- O vacancy in the near-interface region of SiO2 on strained Si0.75Ge0.25(001) (matched to Si), 0.4 Å into the amorphous SiO2 from interface 1: HISS (remark: one site in one model; a metastable level in HSE06; the same calculation in HSE06 missed its lab check) E_t − E_v (+2/+1), Si0.75Ge0.25 0.07 eV
- amorphous In-Ga-Zn-O (In:Ga:Zn = 1:2:1), Zn atom (bonded to 4 O; 3.89 Å from the defect) at interstitial H (charge -1; as H on metal; nearest metals Zn at 1.7 Å, Ga at 1.9 Å, Zn at 2.4 Å, Ga at 2.5 Å and In at 3.4 Å): LAK on r2SCAN geometries (remark: such values missed their lab check; a learned potential made the glass; usually not the lowest form at this charge) ⁶⁷Zn NMR quadrupolar coupling parameter C_Q 18.3 MHz
- a-InGaZnO4 cooled at a rate of 3 × 10¹² K/s, O atom (neighbours Ga at 1.87 Å (which has 3 O), Ga at 1.94 Å (3 O), Zn at 2.21 Å (4 O), In at 2.34 Å (5 O); 2.79 Å from the defect) at an O vacancy holding one H (charge 0; as H on metal; the missing O was bonded to 1 In and 2 Ga; nearest metals Ga at 1.8 Å, Ga at 2.2 Å, In at 2.4 Å, In at 3.2 Å and In at 3.7 Å): r2SCAN (remark: a learned potential made the glass; it may ionize in a larger cell; this form is never the stable one in HSE06) s-projected atomic spin population (PAW sphere) 0.007 electrons, spin-up minus spin-down p occupancy of the atom's PAW sphere 0.039 electrons
- the reaction SiH2I2* → SiH2I* + I* on Si-terminated NiSi2(111) precovered with 7.8 Cl per nm², 1.15 nm² cell: RPBE//rev-vdW-DF2 (remark: not checked against measurements; the surface itself rearranges; the layer rearranges into a higher form than its reference, and a lower one may exist) reaction energy E_rxn, non-interacting separate adsorbates 3.34 eV
- beta-Si3N4 [P63/m], Mg on Si's site next to P on Si's site, charge 0, spin 1/2, about C1 symmetry, nucleus: P with 4 N at 1.57 to 1.69 Å, part of the defect, 3.56 Å from the atom with the most spin: HSE06 (remark: the isotropic part lacks core polarization) A_iso(³¹P) -4.84 MHz, dipolar ³¹P hyperfine coupling T (A∥ = A_iso + 2T) 0.85 MHz
- substitutional In on the P site near the In-terminated InP(001) surface covered with Al2O3, 1.1 Å into the InP from interface 2, the lower cation-terminated (001) face of InP against Al2O3, at a site bonded to 4 In: HSE06 (remark: one site in one model; a metastable level; includes a wider rearrangement of the stack; this method missed its lab check) ε_vert(+1→+2) − E_VBM(InP) 0.48 eV, energy gained by relaxing the defect in charge state +2 from the geometry of charge state +1 0.56 eV, configuration coordinate displacement ΔQ for the +2/+1 transition 7.5 amu^½ Å
- a-Zn2SiO4, reaction Si-O + H2 → Si-H + H-O of one molecule with one Si-O bond, at the bond with the lowest transition state found: r2SCAN on r2SCAN+rVV10 geometries (remark: barely checked against measurements; a learned potential made the glass; probably about 0.2 eV too low, to judge by coupled cluster on molecules; the search is unsure in glasses with a metal; reducing the cations instead may be far more favourable; a higher saddle may lie on the way; includes the molecule's move from another atom, where it may react more easily) transition-state energy above the molecule's lowest state beside the bond 1.23 eV
- Sb_Ge-doped rutile-type GeO2 (P42/mnm) at 4.17% Ge-site occupancy (1.5×10^21 cm^-3), periodic array of neutral dopants, at the undoped r2SCAN lattice, no spin-orbit coupling: r2SCAN (remark: not checked against measurements) Fermi energy measured from the bottom of the conduction band in the dopant-free host with as many added electrons and a uniform neutralizing background 1.288 eV
- baddeleyite (zirconium(IV) oxide), Ge substituting for Zr, neutral, 1e20 defects/cm³, averaged over directions: r2SCAN + T-matrix and Boltzmann transport (remark: this method missed its lab check; the host's anharmonic force constants fit less well than usual) decrease in the lattice contribution to the thermal conductivity at room temperature 12 %, additional thermal resistivity at room temperature 13 m K/kW
- reaction Ti(CH3)2Cp2* → Ti(CH3)Cp2* + CH3* on Si-terminated C54-TiSi2(111) precovered with 17.6 Ti per nm², 1.82 nm² cell: harmonic transition-state theory on optB88-vdW//rev-vdW-DF2 (remark: the same calculation in rev-vdW-DF2 missed its lab check on clean surfaces' barriers; the program warned about an electronic state; a lower path, on which other bonds change too, may exist; only an estimate, as no saddle converged; may be too fast, as any rise to the separated fragments isn't counted) log10 of the reactive sticking probability at 300 °C 0.0
- germanium (Ge), substitutional Y impurity, at the measured lattice, charge 0, spin 1/2, about C3v symmetry, nucleus: Ge with 3 Ge at 2.41 to 2.61 Å and 1 Y at 2.69 Å, 3.51 Å from the atom with the most spin, mean of 3 alike: HSE06 (remark: this charge is never the stable one; probably depends on the cell's size; sensitive to the k-mesh; the isotropic part lacks core polarization) smallest-magnitude principal value of the ⁷³Ge hyperfine tensor -18.6 MHz, ⁷³Ge A-tensor principal component (second largest in magnitude) -19.1 MHz, principal component of A(⁷³Ge) with the largest absolute value -27.9 MHz
- V_O + F near the Al2O3/Ge(001) interface, 0.4 Å into the amorphous Al2O3 from interface 1, the upper (001) face of Ge against Al2O3: HSE06 (remark: one site in one model; includes a wider rearrangement of the stack; the carrier is trapped on other atoms nearby; its rebonding leaves an atom further out short of a bond; its depth differs with its charge; not checked against measurements) binding energy of F relative to a free F atom (positive if bound), charge state -1 before and after binding 4.97 eV
- isolated Pt_ad on Cu(100) (biaxial tension, ε = 3%): RPBE (remark: not checked against measurements) hopping diffusion barrier E_hop along the lowest-barrier direction 0.981 eV, E_a (exchange mechanism, adatom with surface atom) 0.455 eV
- gas-phase abstraction Pt(MeCp)(CH3)3 + OH → Pt(cyclo[C(CH2)CHCHCHCH])(CH3)3 + H2O: ωB97X-D3(BJ) ΔS_rxn at 298 K and 1 bar 6.9 J/(mol K)
- elemental silicon (Si), defect pair of a substitutional Au impurity and a substitutional Bi impurity, charge +1, spin 3/2, about C3v symmetry, nucleus: Si with 3 Si at 2.34 Å and 1 Bi at 2.62 Å, 4.41 Å from the atom with the most spin, mean of 3 alike: PBEsol on HSE06 geometries (remark: the ground state is unsure; not a gapped ground state in this method) site spin magnetisation (Voronoi-cell integration) 0.057 electrons
- HO2⁻-induced Si–O scission in Si(OSiH3)(OH)2-OH (a cluster mimicking SiO2) in aqueous medium via a pathway that preserves the reagent's O–O bond, 3 further explicit waters, etchant at 1 mol/L, associative path: ωB97M-V/C-PCM//B3LYP-D4 (remark: this method missed its lab check) Gibbs energy change ΔG for forming the prereaction complex from the separated reactants at 25 °C -20.3 kJ mol⁻¹, Gibbs free energy change at 25 °C from the separated reactants to transition state 1 (Si-O bond-forming step) 13.1 kJ mol⁻¹, relative Gibbs energy of the intermediate adduct (25 °C, separated reactants taken as zero) -5.4 kJ mol⁻¹, Gibbs free energy of TS2 (Si–O bond cleavage with H transfer) relative to the separated reactants at 25 °C 51.5 kJ mol⁻¹, relative free energy of the product complex (PC) at 25 °C, with the sum of the isolated reactants set to zero -1.3 kJ mol⁻¹
- O/Ru(0001) at θ = 1/4 ML, hcp hollow sites, (2×2), band of the C-H stretch of CH3 bonded to N (the higher in wavenumber of 2 such; one mode per cell) at the reacting site after the step SiMe3(NMe2) → SiMe3* + NMe2*, 1.0 nm² cell: r2SCAN+rVV10 (remark: such values missed their lab check in r2SCAN+rVV10; the product may have lower forms) band position (harmonic approximation) 2983 cm⁻¹, fundamental frequency in the Morse oscillator model 2850 cm⁻¹, harmonic frequency ω of the deuterated analog (D for H) 2170 cm⁻¹
- amorphous In-Ga oxide (In:Ga = 2:1), O atom (bonded to 1 In and 2 Ga; 2.58 Å from the defect) at interstitial H (charge -1; as H on metal; nearest metals In at 1.7 Å, Ga at 2.6 Å, In at 2.8 Å, In at 3.0 Å and In at 3.4 Å): HSE06 on r2SCAN geometries (remark: such values missed their lab check; a learned potential made the glass; usually not the lowest form at this charge; includes a lasting rearrangement of the glass) C_Q (e²qQ/h) of ¹⁷O 5.90 MHz
- hafnium zirconate (HfZrO4) [Pc], defect pair of La substituting for Hf and W substituting for Hf, polar orthorhombic phase, Hf and Zr in alternate (001) planes, charge -1, spin 1, about C1 symmetry, nucleus: Zr with 7 O at 2.01 to 2.34 Å, 3.44 Å from the atom with the most spin: HSE06 (remark: not checked against measurements) ⁹¹Zr quadrupole coupling constant C_Q 19.7 MHz, asymmetry of the EFG tensor 0.31
- reaction Cu(Me-amd)* → Cu* + Me-amd* on Al-terminated θ-CuAl2(001) precovered with 21.9 Cu per nm², 1.46 nm² cell, Me-amd: N,N'-dimethylacetamidinate: harmonic transition-state theory on optB88-vdW//rev-vdW-DF2 (remark: the same calculation in rev-vdW-DF2 missed its lab check on clean surfaces' barriers; the layer has a lower arrangement that the search missed; the barrier may be too high, as the path starts above the reactants' lowest state; the surface itself rearranges; counts from the reactant's rearranged layer; the top may be too high, as its layer is in a higher form than the reactant's; the layer is metastable; may be too fast, as any rise to the separated fragments isn't counted) log10 of the reactive sticking probability at 300 °C 0.0
- α-quartz germanium(IV) oxide, defect pair of F substituting for O and Hf substituting for Ge, charge +1: r2SCAN average Bader charge of 2 O atoms 1.9 Å from the defect center -1.23 e, QTAIM charge of a single O atom 2.0 Å away from the defect centre -1.24 e, QTAIM charge of a single Ge atom 3.1 Å away from the defect centre 2.56 e, average Bader charge of 2 O atoms 3.3 Å from the defect center -1.25 e, QTAIM charge of a single Ge atom 3.4 Å away from the defect centre 2.49 e, QTAIM charge of a single O atom 3.6 Å away from the defect centre -1.31 e
- polar orthorhombic (Pca21) HfO2 with Lu on 6.25% of the cation sites and compensating vacancies on 1.56% of the O sites, (111) film at -2% biaxial strain, one quasi-random Hf30Lu2O63 cell, single domain, axis 1 the long one and 3 along the polarization as counted from fluorite: r2SCAN+rVV10 (remark: not checked against measurements) out-of-plane d33,f of a substrate-clamped film -2.56 pm/V
- hydroxylated (001) surface of monoclinic HfO2 with 7.6 bridging OH groups per nm², C atom (bonded to 3 H and N; one of 6 alike) of intact adsorbed HfCp(NMe2)3, coverage 0.95 per nm²: r2SCAN+rVV10 (remark: partly dissociated, with a bond stretched by over 18%; at best metastable, as a reacted form is lower) C-H bond length (min) 1.09 Å, largest bonded C–H distance 1.10 Å, length of the C–N bond 1.46 Å, z − z(top heavy atom of the adsorbate-free surface) 4.5 Å
- interstitial O near the interface of HfO2/SiO2 on Si(001), 2.7 Å into the amorphous SiO2 from interface 2, the first interface of SiO2 with HfO2, bonded to 2 Si at charge -1, bonded to 2 Si at charge -2: r2SCAN (remark: one site in one model; shallow levels aren't counted; its rebonding leaves an atom further out short of a bond) thermodynamically stable charge state with the Fermi level at the Si valence band maximum -1 e, stable defect charge at the n-type limit of the Si gap (E_F = E_CBM) -2 e
- gaseous BH2(OtBu), name: (tert-butoxy)borane: binary-encounter-Bethe (BEB) theory on Hartree-Fock orbitals with an ωB97M-V threshold (remark: this method missed its lab check) peak electron-impact total ionization cross section (TICS) 14.0 Å²
- a-GeSe2, reaction Se-Se + CH3OH → Se-OCH3 + H-Se of one molecule with one Se-Se bond, at one 2.31 Å bond picked for a low product, with the attacked Se bonded to 1 Se and 1 Ge, and the leaving Se to 1 Se and 1 Ge at an angle of 108° to the bond: PBE0-D3(BJ) on r2SCAN+rVV10 geometries (remark: barely checked against measurements; a learned potential made the glass; probably about 0.2 eV too low, to judge by coupled cluster on molecules; the highest of 2 saddles) energy of the transition state with respect to the separated reactants (free molecule and glass) 2.30 eV, transition-state energy above the molecule's lowest state beside the bond 2.77 eV
- SiH3N(CH3)2 adsorbed on Si-terminated PtSi(011) (axes b < a < c) precovered with 3.8 CH3 per nm², 1.58 nm² cell: rev-vdW-DF2 q_Bader(ads) -0.04 e, adsorbate-induced work function change -0.66 eV, upper end of the adsorbate's harmonic vibrational spectrum 3061 cm⁻¹
- 6L WSe2 stack with AbA BcB AbA CaC AbA BcB stacking, sites lettered from the bottom, anions in capitals: r2SCAN+rVV10 perpendicular separation of neighbouring atomic planes across the gap between layers 1 and 2 from the bottom 3.274 Å, perpendicular separation of neighbouring atomic planes across the gap between layers 2 and 3 from the bottom 3.265 Å, perpendicular separation of neighbouring atomic planes across the gap between layers 3 and 4 from the bottom 3.265 Å, perpendicular separation of neighbouring atomic planes across the gap between layers 4 and 5 from the bottom 3.265 Å, perpendicular separation of neighbouring atomic planes across the gap between layers 5 and 6 from the bottom 3.275 Å
- Ti on the Al site at the coincidence interface between RuAl(110) and O-terminated α-quartz SiO2(0001), one solute atom per 1.26 nm², matched at 10:6 surface cells, rotated by 0°, SiO2 strained by 1.1% and -1%: PBEsol (remark: not checked against measurements; an idealized interface, with no sites tried inside the SiO2; the partner has distorted; the interface was relaxed in a higher electronic state) solute binding energy at the most stable site relative to a substitutional site in bulk RuAl, negative if bound -0.21 eV
- bare CoO(100), reaction Co* + 2 HCl(g) + 2 PMe3(g) → Co vacancy holding 2 H + CoCl2(PMe3)2(g) at a top Co atom (originally bonded to 5 O), 1.42 nm² cell: HSE06-D3(BJ)//r2SCAN+rVV10 (remark: not checked against measurements; a structure isn't fully relaxed; another spin state is close in energy) net reaction energy per atom removed -2.54 eV
- gallium monophosphide (GaP), Hf substituting for Ga, in its lowest form at each charge: DD-r2SCAN (remark: not checked against measurements) relaxation volume for q = -1, E_F at the VBM 11.0 Å3, relaxation volume ΔV_rel of the -1 charge state, Fermi energy at the conduction band edge 13.8 Å3, rate of change of the formation energy with equibiaxial tensile strain in (001), charge -1, Fermi level at the top of the valence band -71 meV/%, formation energy change per unit tensile strain under [110] uniaxial stress, q = -1, E_F at the valence band maximum -35 meV/%
- bare NiAl(110), ordered monolayer of the phosphonic acid C12H24F3O3P (R-PO(OH)2 → RPO3H* + ½ H2, R = 12,12,12-trifluorododecyl), 4.33 molecules per nm², 1 per cell: rev-vdW-DF2 (remark: this kind of calculation missed its lab check) ML thickness (top atom of uncoated substrate to top atom of film, leaving out H) 16.6 Å